Mg2Zn3CdO6 (Cm, No. 8), +1.5% uniaxial strain along [010] | GGA-PBEsol | energy relative to the unstrained cell 0.928 meV/atom | uniaxial stress, positive in tension 1.579 GPa
W2MoSi6 (C2/m, No. 12), -0.75% uniaxial strain along [100] | PET-OMat-S (machine-learned potential) | energy relative to the unstrained cell 1.019 meV/atom | uniaxial stress, positive in tension -3.209 GPa
ordered Cd0.5Zn0.5S (P3m1, No. 156), +0.5% biaxial strain in the (0001) plane | PET-OMat-S (machine-learned potential) | energy relative to the unstrained cell 0.383 meV/atom | mean in-plane stress, positive in tension 0.526 GPa
Zn2NiO3 (P-3m1, No. 164), -3% biaxial strain in the (0001) plane, other dimensions held | PET-OMat-S (machine-learned potential) | energy relative to the unstrained cell 24.33 meV/atom | mean in-plane stress, positive in tension -13.84 GPa